AlH(Me-amd)* decomposition to AlH* and Me-amd* over Al/Rh-terminated RhAl(110), Me-amd: N,N'-dimethylacetamidinate by harmonic transition-state theory on r2SCAN+rVV10//rev-vdW-DF2 (remark: the same calculation in rev-vdW-DF2 missed its lab check on barriers; a much lower path may exist; DFT didn't follow the whole path) → log10 kf(200 °C) in s⁻¹ -13.4, log10 kf(300 °C) in s⁻¹ -9.3, log10 kf(400 °C) in s⁻¹ -6.4, log10 of the backward rate constant in site⁻¹ s⁻¹ at 300 °C and unit coverages 1.8